Within r²SCAN+rVV10, the reaction NH2* + H2O2 → OOH* + NH3 (surface group's replacement) on amorphous Si2N2O with 1.7 NH2, 3.4 OH and 3.4 NH per nm² (1.18 nm² cell) (remark: its edge-sharing tetrahedra may be unusually reactive; one patch of a glass that a learned potential made) is found to have a change in zero-point energy from the separated reactants to the separated products of -0.02 eV.
Within RPBE//rev-vdW-DF2, EtCp* + O* → cyclo[C(CH2CH2)CHCHCHCH]* + OH* on Mo(110) (remark: not checked against measurements) is found to have a reaction energy E_rxn, non-interacting separate adsorbates of 0.98 eV.
Within ωB97M(2)//PBE0-D3(BJ), the gas-phase reaction SiF3(OEt) → SiF2(OEt) + F is found to have an enthalpy of bond dissociation at 298 K of 678.8 kJ mol⁻¹.
Within r2SCAN, an O atom (bonded to 3 In and 1 Zn; 3.24 Å from the defect) at interstitial H (charge -1; as H on metal; nearest metals In at 1.7 Å, Ga at 1.9 Å, Zn at 2.9 Å, Ga at 3.0 Å and Ga at 3.2 Å) in amorphous In-Ga-Zn oxide (In:Ga:Zn = 3:1:2) (remark: such values missed their lab check; a learned potential made the glass; usually not the lowest form at this charge) is found to have a nuclear quadrupole coupling constant C_Q of ¹⁷O of -1.69 MHz and a ηQ of 0.68.
the gas-phase dissociative electron attachment e⁻ + WCl5(SH) → WCl5 + SH⁻ was studied in ωB97M-V//ωB97X-D3(BJ) (remark: not checked against measurements; far from the other functionals), where its Eth (thermochemical, 0 K) equals -1.14 eV.
Within r²SCAN on HSE06 geometries, interstitial Ti in wurtzite GaN in P63mc (charge +3, spin 1/2, about Cs symmetry, nucleus: Ga with 4 N at 1.94 to 2.00 Å, 3.64 Å from the atom with the most spin, mean of 2 alike) (remark: the isotropic part lacks core polarization; in a test radical the isotropic part was over 25% off the all-electron value) is found to have an A_iso(⁶⁹Ga) of 15.3 MHz and a Ga-69 dipolar hyperfine constant A_dip (A∥ = A_iso + 2A_dip) of 0.97 MHz.
The reaction O-[C3H9Si]* + Ru(EtCp)(dmpd) → O-Ru(EtCp)* + [C3H9Si]dmpd (Ru(EtCp)(dmpd) = (2,4-dimethylpentadienyl)(ethylcyclopentadienyl)ruthenium) at a full inhibitor layer of (dimethylamino)trimethylsilane (bound by SiMe3(NMe2) + H* → SiC3H9* + C2H7N; 2.8 per nm²), less one molecule per cell, on amorphous SiO2 with 4.1 OH per nm² (1.45 nm² cell) was studied in ωB97M-V//r²SCAN+rVV10 (remark: not checked against measurements; one patch of a glass that a learned potential made; the slab has a lower form), where its reaction energy from the separated reactants to the adsorbed products equals 1.71 eV.
Within r2SCAN, an O atom (bonded to 3 In; to 3 In and 1 Zn without the defect; 2.76 Å from the defect) at an O vacancy holding one H (charge -1; as H on metal; the missing O was bonded to 1 In and 3 Zn; nearest metals In at 1.9 Å, Zn at 1.9 Å, Zn at 2.3 Å, Zn at 2.4 Å and Zn at 3.6 Å) in indium zinc oxide (amorphous, 1 In per 2 Zn) (remark: not checked against measurements; a learned potential made the glass; it may ionize in a larger cell; metals trap two of the electrons, and in HSE06 such forms are almost never as stable as charge +1; without the cell's charged background, about 0.2 eV higher per unit of positive charge; with the core hole its sign may differ) is found to have an initial-state contribution to the O 1s binding energy shift from the average over O atoms in the defect-free film of 0.00 eV and a ΔEB(O 1s, initial state) with respect to the same site in the defect-free cell of -0.12 eV.
Nb-doped 2H-WS2 (P63/mmc) with 4.17% of W sites substituted (7.7×10²⁰ cm⁻³) (layered bulk, neutral dopants in a periodic supercell, undoped r2SCAN+rVV10 lattice parameters, without SOC) was studied in LAK on r²SCAN+rVV10 geometries (remark: the same calculation in HSE06 missed its lab check), where its calculated dopant-induced band-gap change ΔEg between host-derived band edges equals -0.051 eV.
The reaction Y* + 3 F* + Ga(NMe2)3(g) → Y vacancy + YF2(NMe2)(g) + GaF(NMe2)2(g) at a top Y atom (originally bonded to 8 F) on YF3(010) facet (periodic surface cell, 1.66 nm² in area) was studied in rev-vdW-DF2//r²SCAN+rVV10 (remark: r2SCAN+rVV10 missed its lab check on which materials etch), where its overall reaction energy, normalized per atom removed equals 6.24 eV.
N loss from adsorbed MoN(CO) to give Mo(CO)* and N* on β-Mo2N(001) with Mo/N termination was studied in optB88-vdW//rev-vdW-DF2 (remark: this method puts whole depositions too far uphill), where its reaction energy E_rxn, non-interacting separate adsorbates equals 0.16 eV.
A surface O atom (bonded to Ga, Zn and In, and to Zn of the adsorbate; 1.9 Å below the adsorbate-free surface's top heavy atom) beside intact adsorbed ZnCl2 on bare a-InGaZnO4 (θ = 0.86 nm⁻²) was studied in r²SCAN ΔSCF on r²SCAN+rVV10 geometries (remark: its lab check passed, but had no case like this; one small patch, and a learned potential made the glass), where its O 1s binding energy (referenced to the vacuum level of the adsorbate-free surface, calibrated to one measured line) equals 536.58 eV, its XPS chemical shift of O 1s from the substrate component equals 0.54 eV, its O 1s XPS shift due to initial-state effects, measured from the substrate's own peak equals 0.55 eV and its screening component of the substrate-referenced oxygen 1s binding-energy shift equals -0.01 eV.